1. α-Al<sub>2</sub>O<sub>3</sub> (R-3c), La<sub>Al</sub>–La<sub>Al</sub> center, charge -1, spin 1/2, about C1 symmetry, nucleus: O with 3 Al at 1.81 to 2.01 Å and 1 La at 2.45 Å, 2.45 Å from the atom with the most spin: r²SCAN on HSE06 geometries ¹⁷O C<sub>Q</sub> 3.65 MHz, site spin magnetisation (Voronoi-cell integration) 0.062 electrons
2. polar orthorhombic HfO<sub>2</sub> (Pca2<sub>1</sub>), C<sub>O</sub>–Si<sub>Hf</sub> center, charge +1, spin 1/2, on the O site with 4 Hf at a mean 2.18 Å, about C1 symmetry, nucleus: O with 3 Hf at 2.02 to 2.14 Å, 3.14 Å from the atom with the most spin: r²SCAN on HSE06 geometries (remark: the electron may be partly the host's own) ¹⁷O C<sub>Q</sub> 1.11 MHz, site spin magnetisation (Voronoi-cell integration) 0.025 electrons